Simulation summary

r2SCAN with HSE06 band edges predicts that barium at the rubidium position (Ba_Rb) in monoclinic RbH2PO3 [P2_1/c] (crystallographic site 4e, x/a = 0.05, y/b = 0.02, z/c = 0.23) has a number of unpaired electrons in the +1 charge state of 0.00, a number of unpaired electrons in the 0 charge state of 1 and a number of unpaired electrons in the -1 charge state of 0.00.
r2SCAN+rVV10 with HSE06 band edges predicts that vanadium at the zirconium position in GdFeO3-type ZrBaS3 has a number of unpaired electrons in the +1 charge state of 0.00, a number of unpaired electrons in the 0 charge state of 1, a number of unpaired electrons in the -1 charge state of 2 and a number of unpaired electrons in the -2 charge state of 3.